We ran PBEsol ΔSCF on r2SCAN+rVV10 geometries on a C atom (in CO; bonded to O, and to 2 Ru of the surface) of reacted W(CO)6 (split into C4O4W (on Al and Ru) and 2 × CO (on Ru)) on bare, unpassivated (110) RuAl (1.00 nm⁻² coverage) (remark: its lab check passed, but had no case like this; other products may be lower) and found that its C 1s core-level binding energy (CLBE, Fermi-level reference, aligned to one measured peak) is 285.83 eV.

We ran DFT-r2SCAN on a Zn atom (bonded to 4 O; 2.60 Å from the defect) at interstitial H (charge +1; as a hydroxyl; nearest metals Zn at 2.6 Å, Zn at 2.6 Å and In at 3.1 Å) in low-density amorphous InGaZnO<sub>4</sub> (4.75 g/cm³) (remark: such values missed their lab check; a learned potential made the glass; the sign means little, as η is near 1) and found that its C_Q (e²qQ/h) of ⁶⁷Zn is 15.0 MHz and its asymmetry η<sub>Q</sub> of the quadrupole coupling tensor is 0.98.

We ran r2SCAN+rVV10 on H2O adsorbed on a full inhibitor layer of butylphosphonic acid (bound by BuPO3H2 + OH* → PC4H10O3* + H2O; 3.4 per nm²) on amorphous TiO<sub>2</sub> with 4.1 OH/nm² (1.46 nm² of surface per supercell) (remark: one patch of a glass that a learned potential made) and found that its shortest oxygen–hydrogen distance, from the molecule to the surface is 1.60 Å, its shortest hydrogen–oxygen distance, from the molecule to the surface is 1.95 Å and its net QTAIM (Bader) charge of the adsorbed species is 0.02 e.

We ran DFT-HSE06 on a Ni dopant on a Ga site (Ni<sub>Ga</sub>) in wurtzite gallium(III) nitride (total magnetic moment 3 μB for q = 0 and 2 μB for q = -1) (remark: from an extrapolated curve; such barriers missed their lab check, and real ones can be far lower) and found that its classical electron-capture energy barrier from the crossing of the configuration-coordinate curves, initial charge 0 is 0.47 eV.

When Zr(NMe2)4 adsorbed on fluorinated monoclinic ZrO2(-111), with 18.0 F per nm² (coverage 0.75 per nm², intact) is calculated with ωB97M-V//r2SCAN+rVV10 (remark: not checked against measurements; the surface is metastable, as it has a lower form; a bond of the surface opens), the adsorption energy (negative if bound) is -2.81 eV.

We ran scalar-relativistic r2SCAN on a two-atom system of uncharged He and I in free space (stationary I atom bombarded by He at the stated lab energy, classical treatment, repulsive wall only, lowest state found) (remark: not checked against measurements) and found that its nuclear stopping cross section per target atom at a projectile energy of 103 eV is 11.7 eV Å², its nuclear stopping cross section per target atom at a projectile energy of 309 eV is 17.6 eV Å², its nuclear stopping cross section per target atom at a projectile energy of 1032 eV is 23.1 eV Å² and its nuclear stopping cross section per target atom at a projectile energy of 3095 eV is 25.8 eV Å².

We ran a mean-field microkinetic model on r2SCAN+rVV10//rev-vdW-DF2 (worse than guessing on published processes) on thermal ALD of RhSi on Si-terminated MnP-type RhSi(011) (axes b < a < c) from [RhCl(PF3)2]2, then SiCl4, then H2 (doses: 10 Pa for 2 s then 100 Pa for 10 s then 100 Pa for 10 s, with 5 s purges) (remark: this model missed its lab check; growth from the precursor alone may be false; saturation is unsure, as dense layers rebuild the surface; no growth of RhSi, with solid Rh2P favoured; that may be false, as this functional puts deposition too far uphill; not yet steady) and found that its net Rh growth per cycle at 200 °C is 0.011 atoms/nm² and its net Si growth per cycle at 200 °C is 0.00 atoms/nm².

When one Ir atom on free-standing graphene with a divacancy whose 4 rim atoms are replaced by N is calculated with HSE06+rVV10 on r2SCAN+rVV10 geometries (remark: the same calculation in r2SCAN+rVV10 missed its lab check), the E<sub>b</sub> at the lowest-energy site, relative to the free atom (positive = bound) is 8.49 eV and the energy of the lowest-energy site referenced to the adatom on the pristine sheet is -7.32 eV.

When tetrakis(ethylmethylamido)hafnium adsorbed on a full inhibitor layer of trimethoxy(propyl)silane (bound by Si(nPr)(OMe)3 → SiC5H13O2* + CH2O* + ½ H2; 2.0 per nm²) on clean W(110) surface (1.48 nm² of surface per supercell) is calculated with transition-state theory on optB88-vdW//r2SCAN+rVV10 (remark: not checked against measurements; with estimated vibrations), the Arrhenius activation energy E<sub>a</sub>,des for desorption of the intact molecule, T = 250 °C is 1.15 eV, the common logarithm of k<sub>des</sub> in s⁻¹ for the molecularly adsorbed species leaving intact at 150 °C is 6.7, the common logarithm of k<sub>des</sub> in s⁻¹ for the molecularly adsorbed species leaving intact at 250 °C is 9.4 and the common logarithm of k<sub>des</sub> in s⁻¹ for the molecularly adsorbed species leaving intact at 350 °C is 11.1.

We ran LC-ωPBE-D3(BJ)/SMD//B3LYP-D4 on the aqueous cleavage of the Si-Si bond of Si(SiH3)F2-SiH3 (a cluster model of silicon) by water (helped by H3PO4) (3 further explicit waters, etchant at 1 mol/L, associative path) (remark: this method missed its lab check; the change with temperature is unreliable) and found that its log10 k (Eyring, per bond, k in s⁻¹, 80 °C, 1 M etchant) is -3.3 and its log10 k (Eyring, per bond, k in s⁻¹, 160 °C, 1 M etchant) is -2.1.

When the reaction CH3N(C)CH2* → CH2N(C)CH2* + H* on Ni-terminated δ-Ni2Si(100) (axes b < a < c) is calculated with harmonic transition-state theory on RPBE//rev-vdW-DF2, the log10 of the forward rate constant in s⁻¹ at 200 °C is 2.1, the log10 of the forward rate constant in s⁻¹ at 300 °C is 3.9, the log10 of the forward rate constant in s⁻¹ at 400 °C is 5.2 and the log10 of the reverse rate constant in s⁻¹ at 300 °C, per site at unit coverages is 9.8.

When an O atom (bonded to 3 In and 1 Ga; 3.73 Å from the defect) at interstitial H (charge -1; as a hydroxyl; nearest metals Zn at 2.4 Å, Zn at 2.5 Å, In at 2.8 Å, In at 2.9 Å and In at 2.9 Å) in amorphous phase of In-Ga-Zn-O with 2:2:1 cation stoichiometry is calculated with DFT-r2SCAN (remark: such values missed their lab check; a learned potential made the glass; metals trap two of the electrons, and in HSE06 such forms are almost never as stable as charge +1; includes a lasting rearrangement of the glass), the electric quadrupole coupling constant C_Q of the O-17 nucleus is 1.09 MHz and the asymmetry η<sub>Q</sub> of the quadrupole coupling tensor is 0.89.

When NH<sub>3</sub> on clean Co(0001) (molecular adsorption, coverage 1.19 nm⁻²) is calculated with RPBE (remark: the same calculation in r2SCAN+rVV10 missed its lab check), the adsorption energy (negative if bound) is -0.43 eV.

When an In atom (neighbours O at 2.13, 2.13, 2.14, 2.16, 2.22 and 2.44 Å; nearest metal Zn at 3.02 Å; 3.61 Å from the defect) at an O vacancy (charge +1; the missing O was bonded to 3 Ga; nearest metals Ga at 1.8 Å, Ga at 1.9 Å, Ga at 2.1 Å, Zn at 2.7 Å and Ga at 3.6 Å) in amorphous phase of In-Ga-Zn-O with 1:2:1 cation stoichiometry is calculated with DFT-r2SCAN (remark: a learned potential made the glass; this form is never the stable one in HSE06), the s-channel spin population in the atom's projector augmented-wave sphere is 0.002 electrons, the p-projected spin density integrated over the atomic PAW sphere is 0.002 electrons and the l = 2 spin population in the atom's PAW augmentation sphere is 0.001 electrons.

When polar orthorhombic (Pca21) ZrO2 with Y on 6.25% of the cation sites and compensating vacancies on 1.56% of the O sites ((111) film at 0% biaxial strain, one quasi-random Zr30Y2O63 cell, uniform polarization reversal through the tetragonal structure) is calculated with r2SCAN+rVV10, the mean anion displacement relative to the cations is 0.529 Å and the effective charge per anion over the polarisation reversal path is -1.97 e.

When NH<sub>2</sub> overlayer on Mo(321) (slab area 1.11 × 10⁻¹⁴ cm² per cell) is calculated with rev-vdW-DF2, the adsorbate formation energy averaged over the layer, 12.6 nm⁻², with chemical potentials set by NH<sub>3</sub>(g) and H<sub>2</sub>(g) is -0.91 eV and the adsorbate formation energy averaged over the layer, 16.2 nm⁻², with chemical potentials set by NH<sub>3</sub>(g) and H<sub>2</sub>(g) is -0.58 eV.

When TaCl<sub>4</sub>(NC<sub>4</sub>H<sub>8</sub>)⁻(g) → TaCl<sub>4</sub>⁻(g) + NC<sub>4</sub>H<sub>8</sub>(g) (ligand: pyrrolidino) is calculated with ωB97M-V//ωB97X-D3(BJ) (remark: not checked against measurements; a ground state's spin is unsure), the E<sub>diss</sub> at 0 K is 3.41 eV.

We ran scalar-relativistic r2SCAN on a two-atom system of uncharged Be and B in free space (lowest-energy electronic state found) and found that its energy difference ΔE between the second-lowest and lowest electronic configurations found at a separation of 1 Å is 0.47 eV, its energy difference ΔE between the second-lowest and lowest electronic configurations found at a separation of 1.1 Å is 0.43 eV and its energy difference ΔE between the second-lowest and lowest electronic configurations found at a separation of 1.5 Å is 0.78 eV.

When an In atom (with a share of the trapped electrons; neighbours O at 2.16, 2.19, 2.30, 2.56 and 2.57 Å; nearest metal Zn at 2.77 Å; 2.01 Å from the defect) at an O vacancy (charge 0; the missing O was bonded to 2 In and 2 Zn; nearest metals Zn at 1.7 Å, In at 2.0 Å, In at 2.1 Å, Zn at 2.4 Å and In at 3.2 Å) in amorphous In-Ga-Zn oxide (In:Ga:Zn = 1:1:2) is calculated with HSE06 ΔSCF on r2SCAN geometries (remark: not checked against measurements; a learned potential made the glass), the In 3d XPS binding energy shift vs. the mean over In atoms in the defect-free film is -0.21 eV.

When the reaction Si-N + NH3 → Si-NH2 + H-N of one molecule with one Si-N bond in hydrogenated amorphous silicon nitride (SiN:H) with 20% H (modelled as Si44N62H26) (at one 1.75 Å bond picked as typical, with the attacked Si bonded to 4 N, and the leaving N to 3 Si at angles of 116° and 125° to the bond) is calculated with transition-state theory on r2SCAN+rVV10 (remark: not checked against measurements; the glass is a bond-switching model; the attacked bond doesn't fully break; no tunnelling or back reaction), the log10 of the attempt frequency in s⁻¹ at 900 °C, including the zero-point energy factor is 12.7.

When Mo adatom on freestanding h-BN (monolayer) with a four-atom pore, made by removing one N and its three neighbours, with each of the 6 rim atoms capped by a single H is calculated with HSE06+rVV10 on r2SCAN+rVV10 geometries (remark: not checked against measurements; assumes that the spin changes freely), the cross-layer diffusion barrier starting at the landing site is 1.90 eV.

We ran rev-vdW-DF2 on a cluster of 4 aluminum atoms on an octahedrally coordinated (1T) PtSe<sub>2</sub> monolayer (unreacted on the surface) (remark: the same calculation in r2SCAN+rVV10 missed its lab check; rests on an intact structure that is metastable against reacting with the surface; the flat form isn't level) and found that its energy of the heaped or upright form less the flat-lying form is -0.02 eV.

We ran r2SCAN+rVV10 on the reaction Si-O + NH3 → Si-NH2 + H-O of one molecule with one Si-O bond in borophosphosilicate glass with three B and two P to 14 Si (modelled as Si28B6P4O75) (at one 1.65 Å bond picked for a low product, with the attacked Si bonded to 4 O, and the leaving O to 1 P and 1 Si at an angle of 137° to the bond) (remark: this method missed its lab check on reaction energies; the glass is a bond-switching model) and found that its ΔG<sub>rxn</sub> (25 °C, each gas at 1 bar) is 0.26 eV, its ΔG<sub>rxn</sub> (400 °C, each gas at 1 bar) is 0.84 eV and its ΔG<sub>rxn</sub> (900 °C, each gas at 1 bar) is 1.57 eV.

When H in an interstitial position adjacent to a La dopant on a Hf site (H<sub>i</sub>–La<sub>Hf</sub>) in monoclinic hafnium dioxide (charge +1, spin 1/2, about C1 symmetry, nucleus: H with 1 O at 0.98 Å, 1 Hf at 2.33 Å and 1 La at 2.85 Å, part of the defect, 3.95 Å from the atom with the most spin) is calculated with PBEsol on HSE06 geometries, the isotropic component of the ¹H hyperfine tensor is -0.04 MHz, the electron–nuclear dipolar coupling A<sub>dip</sub> of ¹H (A∥ = A<sub>iso</sub> + 2A_dip) is 0.76 MHz and the spin density integrated over the atom's Voronoi cell is 0.000 electrons.